[r2SCAN] InBPSb in R3m, No. 160: B0 = 77 GPa
[MACE-MPA-0 (machine-learned potential)] ZrHfSiGe in Pm, No. 6: B0 = 141 GPa
[PET-OMat-S (machine-learned potential)] Ni8In2Se (nickel indium selenide) in P4/mmm, No. 123: B0 = 148 GPa
[PET-OMat-S (machine-learned potential)] NiPtGeSi in Pm, No. 6: B0 = 147 GPa
[MACE-MPA-0 (machine-learned potential)] GeTi2O6 in C2, No. 5: B0 = 19 GPa
[PBEsol] rock-salt LiH: B0 = 37 GPa; vs experimental value: bulk modulus = 33.1 GPa (0 K, adiabatic, 7Li isotope)
[PBE] BaTiO3 (barium titanium oxide) in Pm-3m, No. 221, at the lattice parameters of SrTiO3: B0 = 218 GPa; vs experimental value: unstrained BaTiO3 (cubic perovskite, Pm-3m): bulk modulus = 200 GPa
[PET-MAD-S 1.6 (machine-learned potential)] Nb-W-Mo compound NbW2Mo2 in Fmmm, No. 69: B0 = 186 GPa
[SevenNet-l3i5 (machine-learned potential)] TaNbO4 in Cmmm: B0 = 221 GPa
[PET-OMAD-S (machine-learned potential)] In3As2Sb in Imm2, No. 44: B0 = 48 GPa
[MACE-MPA-0 (machine-learned potential)] wurtzite CuCl in P6_3mc, No. 186: B0 = 37 GPa; vs experimental value: CuCl (sphalerite, F-43m): bulk modulus = 39.3 GPa
[MACE-MPA-0 (machine-learned potential)] La2BiInO6 (lanthanum bismuth indium oxide) in P-6m2, No. 187: B0 = 111 GPa
[MACE-MPA-0 (machine-learned potential)] Ni2GeTi in Pmmn: B0 = 163 GPa
[MACE-MPA-0+D3(BJ) (machine-learned potential)] Hf3SiO8 in P-43m, No. 215: B0 = 246 GPa
[PET-OMat-S (machine-learned potential)] ScLuCsCAs in P4_2mc, No. 105: B0 = 27 GPa
[SevenNet-0 (machine-learned potential)] LuYAl2O6 in P-3m1: B0 = 176 GPa
[PET-OMat-S (machine-learned potential)] SnC (tin carbide) in P6_3mc, No. 186: B0 = 120 GPa
[MACE-MPA-0 (machine-learned potential)] Cs2NiO2 (cesium nickel oxide) in I4/mmm, No. 139: B0 = 24 GPa
[PBEsol] perovskite BaZrS3 in Pnma: B0 = 55 GPa
[vdW-DF-C09] ordered ZnS0.5Se0.5 in P3m1, No. 156: B0 = 75 GPa
[MACE-MPA-0 (machine-learned potential)] Na-Gd-Ga compound NaGdGa6 in P4/mmm, No. 123: B0 = 46 GPa
[MACE-MPA-0 (machine-learned potential)] Mg2SnHfO6 (magnesium tin hafnium oxide) in R3, No. 146: B0 = 149 GPa
[PBEsol] alpha-Sn: B0 = 42 GPa; vs experimental value: bulk modulus = 42.6 GPa (α (diamond cubic))
[MACE-MPA-0 (machine-learned potential)] CdMg6Se2Te5 in R3m: B0 = 39 GPa
[vdW-DF-cx] CuPbO2 (copper lead oxide) in P4mm, No. 99 (remark: doubtful: it relaxed to a cell whose proportions differ from the given one's by over 8%): B0 = 126 GPa
[PBE] MoSiAs in P4/nmm, No. 129: B0 = 160 GPa
[PET-OMat-S (machine-learned potential)] La-Os-Pb compound LaOs3Pb2 in P6/mmm, No. 191: B0 = 139 GPa
[MACE-MPA-0+D3(BJ) (machine-learned potential)] AlIn7P6As2 in Pm, No. 6: B0 = 71 GPa
[MACE-MPA-0 (machine-learned potential)] Hf3Cr2N5 (hafnium chromium nitride) in R-3m, No. 166: B0 = 237 GPa
[MACE-MPA-0 (machine-learned potential)] Ta3SnTe6 (tantalum tin telluride) in P6_3/mcm, No. 193: B0 = 34 GPa
[MACE-MPA-0 (machine-learned potential)] CdCoO2 (cadmium cobalt oxide) in R3m, No. 160 (remark: not the ground state): B0 = 116 GPa
[PBE] In3PAs2 in I-4m2, No. 119: B0 = 52 GPa